Simulation summary

Within HSE06 hybrid DFT, In_Zn in GaMgZn (P-6m2) (site fraction 1/12) (remark: doubtful: the cell's symmetry or starting geometry may have kept it from a lower structure) is found to have a substitution energy of 0.31 eV.

Within r2SCAN meta-GGA, Ta_Mo in FeMoO4 (F-43m) (site fraction 1/4) is found to have a lattice constant a of 8.494 Å, a mean distance from the doped site to its 4 nearest neighbours of 1.840 Å and a change in volume per atom of 0.527 %.

Within LDA (VWN), Si2Te3 (P-31m) is found to have a density of states within about 0.2 eV of the Fermi level of 0.372 states/eV per atom.

an ordered In0.4Ga0.6P0.8As0.2(100) slab (Imm2) (film thickness 8.0 Å) was studied in HSE06 hybrid DFT, where its ionization potential equals 5.55 eV.